Calculated properties

amorphous Al2O3 with 7.2 OH/nm², reaction O-H* + MoO2Cl2 → O-MoO2Cl* + HCl at a full inhibitor layer of (dimethylamino)dimethyl(octyl)silane (bound by SiMe2(nOct)(NMe2) + H* → SiC10H23* + C2H7N; 2.7 per nm²), 1.11 nm² of surface per supercell / r²SCAN+rVV10 (remark: an unconfirmed saddle; one patch of a glass that a learned potential made; the slab has a lower form) / reacting H-Cl distance at the transition state: 1.47 Å / reacting Mo-O distance at the transition state: 2.10 Å / reacting O-H distance at the transition state: 1.34 Å / reacting Mo-Cl distance at the transition state: 3.03 Å